Computed values

| crystal | space group | method | reflectivity at 450 nm [%] | reflectivity at 550 nm [%] | reflectivity at 633 nm [%] | reflectivity at 650 nm [%] |
|---|---|---|---|---|---|---|
| SrLaPdGe2 | C2/m, No. 12 | r2SCAN meta-GGA | 40 | 42 | 45 | 45 |
| LaMgCu | Pmma, No. 51 | r2SCAN meta-GGA | 55 | 62 | 64 | 64 |
| In2Ga6Al | Cmmm, No. 65 | r2SCAN meta-GGA | 85 | 85 | 84 | 84 |
| PrCu4Al8 | I4/mmm, No. 139 | r2SCAN meta-GGA | 66 | 63 | 63 | 63 |
| CsAgCl3 | I4/mmm, No. 139 | r2SCAN+rVV10 | 3 | 14 | 30 | 35 |
| Ti10Al3Sb3 | P-62m, No. 189 | r2SCAN meta-GGA | 42 | 53 | 58 | 59 |
| LaCuGa6 | P4/mmm, No. 123 | r2SCAN meta-GGA | 60 | 59 | 57 | 58 |
| SrZn2Si2 | I4/mmm, No. 139 | r2SCAN meta-GGA | 53 | 49 | 52 | 52 |
| Ca3RhC4 | C2/m, No. 12 | r2SCAN meta-GGA | 29 | 28 | 26 | 26 |
| BaCu4Zn9 | I4/mcm | r2SCAN meta-GGA | 60 | 62 | 61 | 62 |
| CrNi6Zn | P4/mmm, No. 123 | r2SCAN meta-GGA | 66 | 72 | 73 | 73 |
| ZrPt7Si2 | I4/mmm | r2SCAN meta-GGA | 54 | 59 | 56 | 55 |
| SrRh6B4 | P6/mmm | r2SCAN meta-GGA | 41 | 50 | 54 | 55 |
| La3RuC4 | C2/m, No. 12 | r2SCAN meta-GGA | 36 | 45 | 51 | 51 |
| LaOs4B4 | P4_2/n, No. 86 | r2SCAN meta-GGA | 47 | 49 | 48 | 48 |
| SrMg6Cu2 | P4/mmm, No. 123 | r2SCAN meta-GGA | 80 | 79 | 80 | 80 |